{"compound": "Ba", "space_group": "Im-3m", "system": "at 1.5 GPa", "method": "GGA-PBEsol", "DOS near E_F (about ±0.2 eV) [states/eV per atom]": 1.165, "mean Fermi velocity ⟨v_F⟩ [10⁵ m/s]": 4.246, "orientationally averaged unscreened plasma frequency [eV]": 3.522, "orientation-averaged ρλ product [10⁻¹⁶ Ω m²]": 18.55}
{"compound": "4H-Ag", "space_group": "P63/mmc", "system": "started as P63/mmc", "method": "SCC-DFTB (tight binding)", "DOS near E_F (about ±0.2 eV) [states/eV per atom]": 0.346, "mean Fermi velocity ⟨v_F⟩ [10⁵ m/s]": 11.29, "energy relative to the face-centred cubic (fcc) structure [meV per atom]": -2.37}
{"compound": "V₃Ge", "space_group": "No. 223", "system": "on the lattice of V3Sn", "method": "LDA", "DOS near E_F (about ±0.2 eV) [states/eV per atom]": 1.527}
{"compound": "Lu", "space_group": "P63/mmc", "system": "+2% uniaxial strain along [0001]", "method": "GGA-PBE", "DOS near E_F (about ±0.2 eV) [states/eV per atom]": 1.786, "mean Fermi velocity ⟨v_F⟩ [10⁵ m/s]": 2.879, "energy difference ΔE with respect to the unstrained lattice [meV per atom]": 3.211, "applied uniaxial stress (σ > 0 for tension) [GPa]": 1.578}
{"compound": "TiAlN₂", "space_group": "No. 115", "method": "optB88-vdW", "DOS near E_F (about ±0.2 eV) [states/eV per atom]": 0.573, "mean Fermi velocity ⟨v_F⟩ [10⁵ m/s]": 2.978}
{"compound": "ScGa₂YN₄", "space_group": "No. 65", "method": "GGA-PBEsol", "DOS near E_F (about ±0.2 eV) [states/eV per atom]": 0.095}
{"compound": "Heusler ScCu₂In", "method": "GGA-PBEsol", "DOS near E_F (about ±0.2 eV) [states/eV per atom]": 0.366, "mean Fermi velocity ⟨v_F⟩ [10⁵ m/s]": 5.971, "G_Hill [GPa]": 52.31, "Young's modulus (Voigt–Reuss–Hill average) [GPa]": 136.2, "C11 [GPa]": 150.6, "C12 [GPa]": 96.46}
{"compound": "beta′-AgCd", "system": "+1.2% uniaxial strain along [111]", "method": "r²SCAN", "DOS near E_F (about ±0.2 eV) [states/eV per atom]": 0.241, "mean Fermi velocity ⟨v_F⟩ [10⁵ m/s]": 16.09, "orientationally averaged unscreened plasma frequency [eV]": 9.323, "unscreened plasma energy in the basal plane [eV]": 9.284, "free-carrier plasma energy in the c direction [eV]": 9.402, "orientation-averaged ρλ product [10⁻¹⁶ Ω m²]": 9.037}
{"compound": "LaB₆", "space_group": "No. 221", "system": "at 5 GPa", "method": "PW91", "DOS near E_F (about ±0.2 eV) [states/eV per atom]": 0.127}
{"compound": "TaSiC₂", "space_group": "No. 160", "method": "r²SCAN", "DOS near E_F (about ±0.2 eV) [states/eV per atom]": 0.358, "mean Fermi velocity ⟨v_F⟩ [10⁵ m/s]": 3.821}
{"compound": "D022 TaAl₃", "space_group": "No. 139", "method": "TPSS", "DOS near E_F (about ±0.2 eV) [states/eV per atom]": 0.154, "mean Fermi velocity ⟨v_F⟩ [10⁵ m/s]": 3.511}
{"compound": "TaMoCO", "space_group": "No. 156", "system": "on the lattice of TaMoCN", "method": "AM05", "DOS near E_F (about ±0.2 eV) [states/eV per atom]": 0.504, "mean Fermi velocity ⟨v_F⟩ [10⁵ m/s]": 4.146}
{"compound": "AgMo₃", "space_group": "No. 221", "method": "LDA", "DOS near E_F (about ±0.2 eV) [states/eV per atom]": 0.598, "mean Fermi velocity ⟨v_F⟩ [10⁵ m/s]": 6.423, "G_Hill [GPa]": 103.9, "Young's modulus (Voigt–Reuss–Hill average) [GPa]": 274.6, "C11 [GPa]": 322.7, "C12 [GPa]": 224.2}
{"compound": "ZrMoN₂", "space_group": "No. 187", "method": "GGA-PBEsol", "DOS near E_F (about ±0.2 eV) [states/eV per atom]": 0.527, "mean Fermi velocity ⟨v_F⟩ [10⁵ m/s]": 2.646, "G_Hill [GPa]": 137.3, "Young's modulus (Voigt–Reuss–Hill average) [GPa]": 358.0, "C11 [GPa]": 488.6, "C12 [GPa]": 199.9}
{"compound": "WRuSi", "space_group": "No. 216", "method": "LDA+SOC", "remark": "doubtful", "DOS near E_F (about ±0.2 eV) [states/eV per atom]": 0.089}
{"compound": "hcp Mg", "space_group": "No. 194", "system": "+4.5% biaxial strain in the (10-10) plane, other dimensions held", "method": "GGA-PBE", "DOS near E_F (about ±0.2 eV) [states/eV per atom]": 0.441, "orientationally averaged unscreened plasma frequency [eV]": 7.963, "orientation-averaged ρλ product [10⁻¹⁶ Ω m²]": 9.505, "average of the two in-plane principal stresses (tension taken as positive) [GPa]": 2.812}